Computed values

Crystal, Case, Method, Remark, F–C bond length [Å], Distance from adsorbate F to the bonded surface Si atom [Å], Vertical offset Δz from the highest non-H atom of the pre-adsorption surface [Å]
bare (0001)-oriented β-Si3N4 surface, "F atom (bonded to C, and to Si of the surface) of intact adsorbed CF4, adsorbate coverage of 0.67 per nm²", r²SCAN+rVV10, "the surface is metastable, as it has a lower form; at best metastable, as a reacted form is lower", 1.43, 1.96, 1.2